Crystal, Space group, Functional, Result
V6RuGa, Pm-3, r2SCAN, average Bader volume of V 11.5 Å^3; average Bader volume of Ru 20.6 Å^3; average Bader volume of Ga 17.0 Å^3
calcium nickel phosphide Ca₂NiP₂, C2/m, r2SCAN, average Bader volume of Ca 13.7 Å^3; average Bader volume of Ni 16.8 Å^3; average Bader volume of P 26.9 Å^3
scandium zirconium oxide Sc₆Zr₂O, C2/m, r2SCAN, average Bader volume of Sc 16.9 Å^3; average Bader volume of Zr 36.3 Å^3; average Bader volume of O 12.5 Å^3
magnesium rhodium arsenide MgRh₆As₄, P-6m2, r2SCAN, average Bader volume of Mg 6.3 Å^3; average Bader volume of Rh 16.3 Å^3; average Bader volume of As 15.6 Å^3
manganese hafnium bromide MnHfBr₆, P-31c, r²SCAN+U+rVV10, average Bader volume of Mn 12.1 Å^3; average Bader volume of Hf 12.4 Å^3; average Bader volume of Br 35.5 Å^3
intermetallic BaMg₄Ag₄, I4/m, r2SCAN, average Bader volume of Ba 34.1 Å^3; average Bader volume of Mg 8.1 Å^3; average Bader volume of Ag 39.7 Å^3
CsCl₄F, C2/m, r²SCAN+rVV10, average Bader volume of Cs 37.6 Å^3; average Bader volume of Cl 29.2 Å^3; average Bader volume of F 16.0 Å^3
AuAsOS, P21, r2SCAN, average Bader volume of Au 29.3 Å^3; average Bader volume of As 19.2 Å^3; average Bader volume of O 16.5 Å^3; average Bader volume of S 23.5 Å^3
La5Ir3Ga2, I213, r2SCAN, average Bader volume of La 23.5 Å^3; average Bader volume of Ir 29.7 Å^3; average Bader volume of Ga 20.8 Å^3
strontium iron germanide SrFeGe, P4/nmm, r²SCAN+rVV10, average Bader volume of Sr 20.9 Å^3; average Bader volume of Fe 15.1 Å^3; average Bader volume of Ge 31.1 Å^3
C₁₂H₈Br₂MnN₄, Pnnm, r²SCAN+rVV10, average Bader volume of Mn 11.4 Å^3; average Bader volume of C 10.8 Å^3; average Bader volume of N 19.1 Å^3; average Bader volume of H 5.9 Å^3; average Bader volume of Br 35.2 Å^3
lead cerium chromium oxide Pb₂CeCrO₆, P2₁/c, r²SCAN+U, average Bader volume of Pb 20.6 Å^3; average Bader volume of Ce 15.1 Å^3; average Bader volume of Cr 6.9 Å^3; average Bader volume of O 12.8 Å^3